We ran optB88-vdW on a sheet of TaWS2Se2 [Cm] (2 layers) and found that its DOS within ~0.2 eV of EF is 0.485 states/eV per atom.
We ran DFT (LDA) on a neutral Pb-on-Ca antisite in Sr2CaPbS4 [P2/m] (32-atom cell) and found that its computed largest spacing between adjacent energy levels near the Fermi level is 2.313 eV and its computed HOMO-LUMO gap is 2.313 eV.